zinc oxide (ZnO), zinc-site vacancy, charge -1, spin 1/2, about Cs symmetry, nucleus: Zn with 4 O at 1.89 to 2.02 Å, 5.18 Å from the atom with the most spin, mean of 2 alike / HSE06 (remark: the isotropic part lacks core polarization) / zinc-67 hyperfine interaction along the principal axis of weakest coupling: -0.66 MHz / intermediate-magnitude principal value of the ⁶⁷Zn hyperfine tensor: -1.00 MHz / ⁶⁷Zn principal hyperfine coupling constant (largest in magnitude): -1.18 MHz